Formula  Case  Method  Remark  Result
C on Si's site with added H near the interface of HfO2/SiO2 on Si0.75Ge0.25(001) strained to Si  d = 3.1 Å into Si<sub>0.75</sub>Ge<sub>0.25</sub>, measured from interface 1 (SiO<sub>2</sub> on the upper (001) face of Si<sub>0.75</sub>Ge<sub>0.25</sub>)  HSE06  one site in one model; this method missed its lab check  transition level above valence band of Si0.75Ge0.25 (0/-1) 0.69 eV
H_i near the SiO<sub>2</sub>/Si-strained Si<sub>0.75</sub>Ge<sub>0.25</sub>(001) interface  in Si<sub>0.75</sub>Ge<sub>0.25</sub>, 0.9 Å from interface 2, bonds to 2 Si in charge state +1, to 1 Si in charge state -1  HISS  one site in one model; a metastable level in HSE06; the same calculation in HSE06 missed its lab check  transition level above valence band of Si0.75Ge0.25 (+1/0) 0.98 eV; transition level above valence band of Si0.75Ge0.25 (0/-1) 0.67 eV
interstitial H near the interface of pseudomorphic Si0.75Ge0.25 on Si(001)  4.1 Å into the Si0.75Ge0.25 from interface 1, bonded to 1 Ge + 1 Si at charge +1, bonded to 1 Si at charge -1  HISS  one site in one model; the same calculation in HSE06 missed its lab check  transition level above valence band of Si0.75Ge0.25 (+1/-1) 0.71 eV